Formula & Symmetry & Method & Theoretical band gap [eV] \\
\hline
La2Y68Hf3Mo11O144 & P-1 & HSE & 3.49 \\
Mg$_{4}$Sc$_{5}$In$_{3}$S$_{16}$ & No. 3 & r²SCAN+rVV10 & 2.24 \\
Ta3V2BeSi3 & P63/mcm & r²SCAN & 0.00 \\
KInGe4Se10 & I-4 & r²SCAN+rVV10 & 1.98 \\
K$_{16}$Cd$_{8}$Te$_{15}$ & No. 1 & DD-RSH-CAM with r²SCAN's spin-orbit coupling & 2.53 \\
Ca$_{3}$Pd$_{2}$C$_{12}$ & No. 191 & r²SCAN & 0.00 \\
Sr2(CN2)F2 & P63/mmc & HSE & 5.04 \\
Sn16OTe15 & Im-3m & HSEsol & 0.00 \\
YBiMgSiO6 & Pc & HSE & 4.24 \\
FeCo$_{2}$Rh$_{9}$ & No. 164 & r²SCAN & 0.00 \\
HfP$_{2}$S$_{6}$ & No. 84 & HSE & 2.75 \\
Li2SrAl2O2N2 & P42/m & HSE & 4.79 \\